Simulation summary

[hybrid DFT (HSE06)] tetragonal BaCo2N2 in I4/mcm, #140 (remark: doubtful: it includes the strain energy of another functional's geometry): formation energy from the elements = 0.0 eV/atom
[DFT (PBEsol)] tetragonal Ti3FeIr2(110) surface in P4/mmm, #123, 10.3-Å-thick slab: E_vac − EF = 4.5 eV